Computed values

baddeleyite-type hafnium(IV) oxide, complex of a substitutional Ba impurity at the Hf site and a substitutional Ta impurity at the Hf site (BaHf–TaHf), total magnetic moment 1 μB for q = 0 and 0 μB for q = -1, metastable configuration at q = -1 / DFT (r2SCAN) (remark: one charge is never the lowest (negative U); from an extrapolated curve; such barriers missed their lab check, and real ones can be far lower) / Marcus barrier for electron capture in charge state 0 1.49 eV